Computed values

Within r2SCAN+rVV10, a hole trapped by its own lattice distortion in Cd2HgS2Se in Cmc21, orthorhombic (remark: no self-trapped carrier was found) is found to have a trapping energy of 0.00 eV.
Within r2SCAN meta-GGA, a self-localized electron in Cu3OPSe3 in Cm, monoclinic (remark: no self-trapped carrier was found) is found to have a trapping energy of 0.00 eV.
A self-localized electron in Au3P7Sn in P21/m, monoclinic was studied in r2SCAN meta-GGA (remark: no self-trapped carrier was found), where its trapping energy equals 0.00 eV.
Within r2SCAN+rVV10, a hole trapped by its own lattice distortion in AlIn2Sb3 in I-4m2, tetragonal (remark: no self-trapped carrier was found) is found to have a trapping energy of 0.00 eV.